Sn3Se2Te in I4/mmm, on the lattice of Pb3Se2Te by PET-OMat-S (machine-learned potential) (remark: without LO-TO splitting) -> highest phonon wavenumber at q = 0 (without LO–TO splitting) 96 cm⁻¹
In2BAlN4 in Cm, No. 8 by LAK -> atomic volume 11.9 Å3/atom
Nb2CN in P4/mmm, No. 123 by r2SCAN+rVV10 -> N(E) within ~0.2 eV of EF 0.431 states/eV per atom, mean Fermi speed 7.992 10⁵ m/s
Pd3Cu in Cmmm, No. 65 by PW91 -> N(E) within ~0.2 eV of EF 1.081 states/eV per atom, mean Fermi speed 3.394 10⁵ m/s
Y3Ni13B2 in P6/mmm, No. 191, (0001) in-plane biaxial strain of +1.5% by TPSS -> atomic volume 12.8 Å3/atom
Ni2GeSi in Pmn21 by optB88-vdW -> N(E) within ~0.2 eV of EF 0.308 states/eV per atom
CsHClF in Ima2, -1.5% biaxial strain in the (010) plane, other dimensions held by HSE06@PBE -> calculated direct gap Eg,dir 6.721 eV
GaBP2 in P-4m2, No. 115 by optB88-vdW -> calculated bandgap energy 0.49 eV